- cubic Lu3ScPd4 (No. 229), wavelength: 633, thickness: 10: GGA-PBEsol lowest principal plasma energy 6.69 eV, optical reflectivity at a wavelength of 633 nm 62 %, plasmonic quality factor −ε_1/ε_2 at 633 nm 0.91, L* 74, CIE a* 9, CIELAB b* 19
- tetragonal CsFe2P2 (No. 139): r2SCAN+rVV10 maximum on-site magnetic moment 2.46 μB, magnetisation μ_0M 0.00 T, absolute DOS spin polarization at E_F 0.0 %, energy of the lowest non-ferromagnetic order relative to the ferromagnetic state -228 meV per magnetic atom
- hexagonal Na2AgBi (No. 194): r2SCAN+rVV10 magnetic moment per atom 0.0 μ_B/atom
- tetragonal BaRu2P2 (No. 139): anisotropic Eliashberg theory in PBEsol superconducting critical temperature T_c (anisotropic Migdal–Eliashberg) 0.0 K
- Ba2SbI (I41/amd): r2SCAN+rVV10 ρ_calc 4.88 g cm⁻³, E_coh per atom 3.83 eV per atom
- SrPbTi2O6 (Imm2): r²SCAN magnetic moment per atom 0.0 μ_B/atom
- Sc3AsO6 (P-3): r2SCAN, of the electrons alone, at long wavelengths optical anisotropy Δn 0.170, index of refraction 2.022
- ThPtSn (F-43m): r²SCAN (remark: without LO-TO splitting) highest-frequency Γ mode without LO–TO splitting 142 1/cm
- cubic Nb6RuPd (No. 200): DFT-LDA V/N 16 Å³ per atom
- SrCdSbBr (P-3m1): HSE06+D3 calculated min. direct gap 1.29 eV, ρ_calc 5.32 g cm⁻³, energy relative to the most stable decomposition products 40 meV atom⁻¹
- triclinic Zn4O(BO3)2 (No. 1): r²SCAN magnetic moment per atom 0.0 μ_B/atom
- rhombohedral TiSiN2F (No. 160): r2SCAN+rVV10 V/N 11 Å³ per atom
- tetragonal AcTeBr (No. 129): r2SCAN+rVV10 formation enthalpy -2.1 eV per atom
- rhombohedral LiLa2SbO6 (No. 148): GGA-PBEsol ρ_calc 6.70 g cm⁻³
- orthorhombic TaMoB2 (No. 38): r²SCAN V/N 11 Å³ per atom
- alpha-TeO2 (No. 92): r²SCAN ρ_calc 5.86 g cm⁻³, E_coh per atom 3.71 eV per atom [measured: density 6 g/cm³ (paratellurite, 293 K), cohesive energy 241.8 kcal/mol, or 3.495 eV per atom]